Computed values

Q: What does DFT-r2SCAN give for the (0001) surface of MgNi6Ga8 in R-3 (9.6 Å film)?
A: The mean NN distance is 2.407 Å, the distance between the top and bottom atomic planes of the slab is 8.125 Å and the closest atom–atom distance is 2.389 Å.

Task: estimate the HSE06+D3 result for a 2D sheet of PbMnBr4 in No. 10 (1 monolayer).
Answer: mean NN distance 2.772 Å, distance between the outermost atomic planes 3.237 Å, a-axis length 4.095 Å and length of lattice vector b 7.356 Å

Task: estimate the DFT-r2SCAN result for a (100) slab of CaPtGeSi2 in No. 107 (d_slab = 12.8 Å).
Answer: mean NN distance 2.545 Å, distance between the top and bottom atomic planes of the slab 10.97 Å and closest atom–atom distance 2.301 Å

Q: What does DFT-r2SCAN give for a (110) slab of Ti4AuIn3 in No. 123 (d_slab = 10.4 Å)?
A: The mean NN distance is 2.871 Å, the distance between the top and bottom atomic planes of the slab is 8.809 Å and the closest atom–atom distance is 2.729 Å.

Task: estimate the DFT-PBEsol result for a (001) surface slab of Ba2PdGa2 (≈11-Å-thick layer with the outermost Ga substituted by In, indices in the ordered crystal's lattice basis).
Answer: mean NN distance 2.937 Å, distance between the outermost atomic planes 8.428 Å and substituent–host NN distance in the slab 2.785 Å

Q: What does DFT-r2SCAN give for a (001) slab of TaAuAl in No. 129 (d_slab = 8.7 Å)?
A: The mean NN distance is 2.698 Å, the distance between the top and bottom atomic planes of the slab is 6.805 Å and the closest atom–atom distance is 2.678 Å.

Task: estimate the DFT-r2SCAN result for a (11-20) slab of BaMoSbO6 in No. 149 (d_slab = 10.8 Å).
Answer: mean NN distance 1.948 Å, distance between the top and bottom atomic planes of the slab 10.58 Å and closest atom–atom distance 1.713 Å

Task: estimate the DFT-r2SCAN result for a (10-10) slab of ScNb2B6 in No. 191 (d_slab = 18.6 Å).
Answer: mean NN distance 2.003 Å, distance between the top and bottom atomic planes of the slab 17.05 Å and closest atom–atom distance 1.770 Å

Task: estimate the DFT-r2SCAN result for a (010) slab of Zr2Ru3PdSi3 in No. 38 (d_slab = 10.9 Å).
Answer: mean NN distance 2.484 Å, distance between the top and bottom atomic planes of the slab 9.489 Å and closest atom–atom distance 2.346 Å

Task: estimate the DFT-PBEsol result for a (110) slab of Co3Cu in No. 123 (d_slab = 8.7 Å).
Answer: mean NN distance 2.400 Å, distance between the top and bottom atomic planes of the slab 7.006 Å and closest atom–atom distance 2.351 Å

Task: estimate the DFT-r2SCAN result for the (110) surface of YAlSi in I41md (7.2 Å film).
Answer: mean NN distance 2.608 Å, distance between the top and bottom atomic planes of the slab 5.769 Å and closest atom–atom distance 2.386 Å

Q: What does DFT-r2SCAN give for a (010) slab of VNiGe in No. 62 (d_slab = 3.6 Å)?
A: The mean NN distance is 2.282 Å, the distance between the top and bottom atomic planes of the slab is 2.546 Å and the closest atom–atom distance is 2.127 Å.